- trigonal AuNiF₆ in #143: r²SCAN+rVV10 volume 12.1 Å³/atom
- tetragonal Nb₈V in #139, uniaxial [001] strain of -0.8%: PET-MAD-S 1.6 (machine-learned potential) volume 17.7 Å³/atom
- rock-salt RbCl in Fm-3m: WC computed band gap 5.00 eV [experiment: band gap = 8.2 eV (rocksalt, 80 K, direct, Γ15(3/2)-Γ1 interband threshold, optical absorption)]
- Sb6MoO12 in R-3: PBEsol hole mass (harmonic mean over directions) 1.044 m_e, shear modulus (Hill average) 17.90 GPa, Young's modulus (Hill average) 45.87 GPa, elastic constant C11 53.16 GPa, elastic constant C12 22.85 GPa